Simulation summary

Formula, System, Method, On-site force constant of In (softest direction) [eV/Å²], On-site force constant of In (intermediate direction) [eV/Å²], On-site force constant of In (stiffest direction) [eV/Å²]
4H-SiC, "substitutional In impurity at the Si site (In_Si), polytype: 4H, site: Si (hexagonal), charge: -1 e", DFT-r2SCAN, 20.5, 21.1, 21.1
alpha-Al2O3, "substitutional In impurity at the Al site (In_Al), q = -2, with off-site relaxation of the indium atom", DFT-r2SCAN, 8.2, 18.9, 18.9